Simulation summary

When tetragonal KBaSeCl in P4/mmm, no. 123 is calculated with r2SCAN, the calculated Eg is 2.74 eV.